DFT results

FeCsTe$_2$ (C2/c) by MS2 -> max. atomic spin moment m$_s$ 3.182 μB